First-principles data

r2SCAN+U+rVV10 predicts that copper dinitrate [Cmc2$_1$] (along: 0 1 0) has an ideal tensile strength (ITS) of 1.4 GPa and a critical tensile strain ε$_c$ at peak stress of 12 %.